Crystal, Symmetry, System, Functional, Result
LiGaCl4, C2/m, -, PBE+D3(BJ), a-axis lattice constant 11.76 angstrom; unit cell dimension b 3.544 angstrom; c 6.126 angstrom; density 2.898 g/cm^3; mean nearest-neighbor separation 2.388 angstrom; angle β between the conventional lattice vectors a and c 101.4 deg
TiMoN2, P-6m2, under +0.8% of biaxial strain in the (0001) plane, GGA-PBE, a-axis lattice constant 2.889 angstrom; c 5.567 angstrom
In3NPAs, P3m1, "Te substituting for As, 1 in 9", GGA-PBEsol, "a-axis lattice constant 3.996 angstrom; c 9.960 angstrom; ⟨dNN⟩ (dopant site, 4-fold coordination) 2.787 angstrom; change in average atomic volume 1.128 %"
GeSi3, #160, "gallium-for-silicon substitution (Ga_Si) (next to 4 Si), biaxially strained by +1% in the (0001) plane ({111} in cubic notation), 4.17% replaced by gallium", GGA-PBEsol, a-axis lattice constant 3.927 angstrom; change in average atomic volume 0.388 %
SnSi3Ge4, #25, "carbon-for-germanium substitution (C_Ge) (next to 2 Si and 2 Sn), substitution level 1/16", GGA-PBEsol, "a-axis lattice constant 3.971 angstrom; unit cell dimension b 7.910 angstrom; c 5.630 angstrom; ⟨dNN⟩ (dopant site, 4-fold coordination) 2.108 angstrom; change in average atomic volume -3.814 %"
zinc-blende gallium bismuthide, #216, -, GGA-PBEsol, a-axis lattice constant 6.332 angstrom
ZrRuP, Pnma, "Hf substituting for Zr, 12.5% Hf", r2SCAN meta-GGA, "a-axis lattice constant 6.440 angstrom; unit cell dimension b 3.876 angstrom; c 7.314 angstrom; ⟨dNN⟩ (dopant site, 11-fold coordination) 2.853 angstrom; change in average atomic volume -0.272 %"
Pb2STe, #166, -, GGA-PBEsol, a-axis lattice constant 4.364 angstrom; c 21.33 angstrom
KAu5, "P6/mmm, hexagonal", "Rb substitutional on K, 1 out of 6", GGA-PBE, "a-axis lattice constant 5.832 angstrom; c 4.515 angstrom; ⟨dNN⟩ (dopant site, 18-fold coordination) 3.597 angstrom; change in average atomic volume 0.484 %"
Fe2PtPd, Pmmm, -, GGA-PBEsol, a-axis lattice constant 2.678 angstrom; unit cell dimension b 3.703 angstrom; c 5.371 angstrom; density 12.88 g/cm^3; mean nearest-neighbor separation 2.647 angstrom; separation of the closest pair of atoms 2.644 angstrom
AlIn2P2As, #119, "sulfur-for-arsenic substitution (S_As), substitution level 1/5", GGA-PBEsol, "a-axis lattice constant 4.082 angstrom; c 17.54 angstrom; ⟨dNN⟩ (dopant site, 4-fold coordination) 2.606 angstrom; change in average atomic volume -0.327 %"
WMoTe4, #187, "bromine-for-tellurium substitution (Br_Te) (next to 3 W), Br doping level: 25%", rev-vdW-DF2, "a-axis lattice constant 3.460 angstrom; c 14.30 angstrom; ⟨dNN⟩ (dopant site, 3-fold coordination) 2.746 angstrom; change in average atomic volume -2.748 %"